Task: estimate the HSE06//r2SCAN+rVV10 result for α-cristobalite SiO2(101) with 4.9 OCH3 per nm² (remark: a thin slab's edges, which may be those of its other face).
Answer: vacuum-aligned VBM energy -7.56 eV

Q: What does r2SCAN+rVV10 give for a free monolayer of WS2 (remark: a thin slab's edges, which may be those of its other face)?
A: The vacuum-aligned VBM energy is -5.95 eV and the E$_{CBM}$ − E$_{vac}$ is -3.98 eV.